Crystal	Symmetry	System	Functional	Volume [Å³/atom]
Sr2AlNbO6	Fm-3m	+0.5% biaxial strain in the (110) plane	r2SCAN	11.9